First-principles data

Na2ZnSnSe2S2 in C2, no. 5 was studied in PET-OMat-S (machine-learned potential), where its polycrystalline shear modulus in the Voigt-Reuss-Hill approximation equals 9.30 GPa, its Young's modulus (Voigt–Reuss–Hill average) equals 25.51 GPa, its maximum zone-centre phonon frequency ω_max of the modelled cell equals 310.8 cm⁻¹, its ΔE_mix vs. I-42m Na2ZnSnS4 and I-42m Na2ZnSnSe4 equals 2.504 meV per atom, its VRH Poisson's ratio equals 0.372 and its speed of sound (longitudinal, polycrystalline) equals 3.656 km s⁻¹.